beta-Ga2O3 (space group C2/m), Hf_{Ga}-C_{O} associate by PBE0 (remark: C_O–Hf_Ga(+5) may not be converged; the host may rearrange around C_O–Hf_Ga(+5)) -> metastable transition level above valence band (+5/+4) 2.26 eV
zircon-type ZrSiO4, H_{i}-La_{Zr} associate by hybrid DFT (HSE06) (remark: shallow levels aren't counted) -> highest stable charge 2 e, lowest stable charge -2 e
(11-20) CdAlAsSe surface (space group R3m), CdAlAsSe-terminated, with CdAlAsSe beneath, from the bulk band edges by r2SCAN+rVV10 -> electron affinity 4.09 eV
Al4SnO7 (space group Pmn2_1), V_{O}, at (0.15, 0.2, 0.66) on the 4b Wyckoff position by hybrid DFT (HSE06) (remark: further charges may be stable) -> transition level above valence band (+2/0) 2.65 eV, transition level below conduction band (+2/0) 2.02 eV
(010) ordered Sn0.875Ge0.125O2 surface (space group Immm), terminated by 4 O, with Sn7GeO8 beneath by DFT (r2SCAN) -> outer atoms move out from slab middle (O) 0.04 Å
Sr7Hf(BO3)6 (space group R-3), Ni_{Hf} by r2SCAN with HSE06 band edges (remark: further charges may be stable) -> unpaired electrons (charge 0) 0.00, unpaired electrons (charge -1) 1, unpaired electrons (charge -2) 2, unpaired electrons (charge -3) 1, unpaired electrons (charge -4) 0.00
HfOS (space group P213), (210) surface, ending in O over OS by DFT (r2SCAN) -> outer atoms move out from slab middle (O) -0.15 Å
(11-20) Sr3EuRhO6 surface (space group R-3c), terminated by 2 Sr, with 2 O beneath, from the bulk band edges by hybrid DFT (HSE06) -> ionization potential 3.77 eV
β-Si3N4 (space group P6_3/m), P hopping between interstitial positions, q=-1 by hybrid DFT (HSE06) -> migration barrier (along [0 0 1]) 0.69 eV
HfSiO4 (space group I4_1/amd), Ta_{Si} by DD-RSH-CAM -> emission width at 300 K (hole capture at charge 0) 0.80 eV
ordered AlSb0.125As0.875 (space group F-43m), Al vacancy hopping, ion charge: 3, path: the easiest by HSE06 on a learned potential's paths -> migration barrier 2.01 eV
4H-SiC, V_{Si}-Mg_{Si} associate by DFT (r2SCAN) (remark: Mg_Si–v_Si(-4) may not be converged; Mg_Si–v_Si can rearrange into a lower defect; v_Si can rearrange into a lower defect) -> binding energy (positive if they attract) (Mg_Si(-2) + v_Si(-2) → Mg_Si–v_Si(-4)) -1.64 eV
cubic InAs (space group F-43m), Cl_{As}, Δμ at the growth limit of lowest defect ΔH_f by r2SCAN+rVV10 with HSE06 band edges -> formation energy with Fermi level at valence band top (charge +2) 0.12 eV, formation energy with Fermi level at valence band top (charge +1) 0.53 eV, formation energy with Fermi level at valence band top (charge 0) 0.95 eV
In3AlN4 (space group Cm), (001) surface, ending in half a plane of In over N, from the bulk band edges by DFT (r2SCAN) -> ionization potential 4.55 eV
BiGaIr2S6 (space group P2_1/m), Sn_{Bi} by r2SCAN with HSE06 band edges -> unpaired electrons (charge 0) 1, unpaired electrons (charge -1) 0.00
Ba(PF6)F (space group P-1), small electron polaron by DFT (r2SCAN) -> trapping energy 2.58 eV, level below conduction band 6.61 eV, distortion energy 4.03 eV, hopping barrier 1.93 eV
monoclinic HfO2 (space group P2_1/c), N_{i}-N_{i} associate by DFT (r2SCAN) (remark: N_i can rearrange into a lower defect) -> binding energy (positive if they attract) (N_i(+2) + N_i(+2) → N_i–N_i(+4)) -0.17 eV, binding energy (positive if they attract) (N_i(+1) + N_i(+1) → N_i–N_i(+2)) 1.87 eV, binding energy (positive if they attract) (N_i(0) + N_i(0) → N_i–N_i(0)) 3.21 eV, binding energy (positive if they attract) (N_i(-1) + N_i(0) → N_i–N_i(-1)) 2.47 eV, binding energy (positive if they attract) (N_i(-1) + N_i(-1) → N_i–N_i(-2)) 1.67 eV
LaV2O6(IO3) (space group Pbcm), N_{O}, Wyckoff position 4d (0.46, 0.78, 0.25), chemical potentials set by the host's decomposition products by r2SCAN with HSE06 band edges (remark: further charges may be stable) -> formation energy with Fermi level at valence band top (charge +3) 1.51 eV, formation energy with Fermi level at valence band top (charge +2) 2.55 eV, formation energy with Fermi level at valence band top (charge +1) 3.84 eV, formation energy with Fermi level at valence band top (charge 0) 5.70 eV, formation energy with Fermi level at valence band top (charge -1) 7.35 eV
(10-1) Ca4Ru2O9 surface (space group P2_1/c), terminated by half a layer of O, with Ca2O0.5 (out of Ca3O), O, 3 O, CaRu2, 3 O and O beneath, from the bulk band edges by hybrid DFT (HSE06) -> ionization potential 5.13 eV
(010) YVO4 surface (space group Cmcm), terminated by half a layer of Y, with 2 O beneath by DFT (r2SCAN) -> tensile surface stress averaged over directions -0.9 N/m
I-Cu2WS4 (space group I-42m), H_{i} by r2SCAN+rVV10 with HSE06 band edges -> zero phonon line (hole capture at charge 0) 1.26 eV, relaxation energy (hole capture at charge 0) 0.19 eV, mean phonon energy (hole capture at charge 0) 41 meV, lower bound on the Huang Rhys factor (hole capture at charge 0) 4.7, classical barrier to nonradiative capture (hole capture at charge 0) 1.48 eV, emission peak if radiative (hole capture at charge 0) 1.07 eV
(111) SrCa2SnTe4 surface (space group P2/m), SrCa2SnTe4-terminated, with SrCa2SnTe4 beneath by r2SCAN+rVV10 -> tensile surface stress averaged over directions 0.5 N/m
Ba3Sc2TaO9 (space group P-3m1), (0001) surface, ending in half a plane of Sc over Ba and, on the other side, ending in half a plane of Sc over BaO3 by DFT (r2SCAN) -> mean surface energy 1.57 J/m², mean tensile surface stress averaged over directions -0.1 N/m
CaAl2Si2-type BaMg2As2, Se_{As}, Δμ at the growth limit of lowest defect ΔH_f by r2SCAN+rVV10 with HSE06 band edges -> formation energy with Fermi level at valence band top (charge +1) -0.94 eV, formation energy with Fermi level at valence band top (charge 0) 0.70 eV
ZnGe0.643Si0.357As2 (space group I-42d), random alloy by DFT (r2SCAN) -> formation energy -0.25 eV/atom
(110) AgGeNbO5 surface (space group C2/c), O-terminated, with AgGeO beneath by DFT (r2SCAN) -> tensile surface stress averaged over directions -1.1 N/m
andalusite (Al2SiO5), neutral V_{Al}, 4e (0, 0, 0.24), Al-rich environment by DFT (r2SCAN) -> unrelaxed formation energy 14.69 eV, change of net moment 1 μB
Ga2Te5 (space group I4/m), neutral V_{Ga}, Ga-rich chemical potentials by r2SCAN+rVV10 -> unrelaxed formation energy 3.21 eV, change of net moment 0.9 μB
(20-1) BiTeSe surface (space group C2/m), Se-terminated, with Te beneath by r2SCAN+rVV10 -> tensile surface stress averaged over directions 0.3 N/m
CaIn2F8 (space group C2/m), interstitial In, in the growth that favours it most by r2SCAN with HSE06 band edges (remark: further charges may be stable) -> formation energy with Fermi level at valence band top (charge +3) -13.34 eV, formation energy with Fermi level at valence band top (charge +2) -8.75 eV, formation energy with Fermi level at valence band top (charge +1) -4.33 eV
BaAgScSe3 (space group P2_1/m), V_{Ag}, Δμ at the growth limit of lowest defect ΔH_f by r2SCAN+rVV10 with HSE06 band edges -> formation energy with Fermi level at valence band top (charge 0) 0.80 eV, formation energy with Fermi level at valence band top (charge -1) 0.82 eV
ordered ZnTe0.5Se0.5 (space group R3m), small electron polaron by r2SCAN+rVV10 (remark: no self-trapped carrier was found) -> trapping energy 0.00 eV